Calculated properties

Formula; Space group; System; Theory; Calculated band gap Eg [eV]; experimental value
YAu2Tl; Fm-3m; at 0.5 GPa; WC; 0.00; -
SrSc2NbO6; R32; at 4.5 GPa; r²SCAN+SOC; 0.00; -
zinc-blende AlP; F-43m; +0.8% biaxial strain in the (110) plane; GW (G0W0 from LDA); 2.35; unstrained AlP (F-43m): band gap 2.42 eV (298 K)
LiCoSc2; Fm-3m; -; WC; 0.00; -
In2Ga2P3F3; R3; -; hybrid DFT (HSE06); 0.00; -
MgSiO3; C2/m; -; PBE0@PBE; 7.31; MgSiO3 (enstatite, Pbca): band gap 8.8 eV (300 K, normal-incidence specular reflectance)
NbWMo2S8; Pmm2; -; vdW-DF-C09; 0.00; -
ordered W0.5Mo0.5N; P-3m1; +3.6% biaxial strain in the (0001) plane, other dimensions held; PBE+rVV10L; 0.00; -
Hf2ZrS5Se; P3m1; -1.5% biaxial strain in the (0001) plane; HSE06@PBE; 1.15; -
Na2BiSbO6; R3; +1% biaxial strain in the (0001) plane, other dimensions held; SCAN; 1.91; -
rhombohedral Bi2Se3; R-3m; -; r²SCAN+rVV10; 0.59; band gap 0.27 eV (tetradymite, 298 K)
zinc-blende MgS; -; -; HSE06@PBE; 4.46; -